Calculated properties

Crystal & Space group & Method & Volume [Å³ per atom] \\
\hline
Pt3Rh4V & I4/mmm, no. 139 & r²SCAN & 14.2 \\
Pt8Cr2Nb & Immm, no. 71 & r²SCAN & 15.8 \\
Sr2YAgS4 & P2/m & r²SCAN & 24.4 \\
Cr13V2 & P-1, no. 2 & r²SCAN & 12.9 \\
RhPt7B3 & Cm & r²SCAN & 13.3 \\
PbEuTe2 & P4/mmm & r2SCAN+rVV10 & 34.6 \\
BaMgPtAl & R3m & r²SCAN & 26.8 \\
Pt7Fe3 & C2/m, no. 12 & r²SCAN & 14.6 \\
GdK2F6 & P-62m, no. 189 & r²SCAN & 15.2 \\
PaLaSr2O6 & P21/c, no. 14 & r²SCAN & 16.6 \\
Ag2Ca3Ge & P-3m1, no. 164 & r²SCAN & 24.3 \\
ScCr6Si6 & P6/mmm & r²SCAN & 12.8 \\